First-principles data

## Ta3Ga2B2 (space group #71)
PET-OMAD-S (machine-learned potential) results
shear modulus (Hill average): 105.7 GPa
Young's modulus (Hill average): 271.5 GPa
highest zone-centre vibration of the computed cell: 831.4 cm⁻¹
Poisson's ratio (Hill average): 0.284
longitudinal speed of sound in a polycrystal: 5.221 km/s
transverse speed of sound in a polycrystal: 2.868 km/s

## HfZrTiN3 (space group #156)
PET-OMat-S (machine-learned potential) results
shear modulus (Hill average): 143.4 GPa
Young's modulus (Hill average): 359.6 GPa
elastic constant C11: 419.1 GPa
elastic constant C12: 138.3 GPa
elastic constant C13: 167.9 GPa
elastic constant C33: 404.8 GPa